Crystal & Symmetry & Functional & V/N [Å3/atom] \\
\hline
Ta3W2Nb & #35 & r2SCAN meta-GGA & 17.2 \\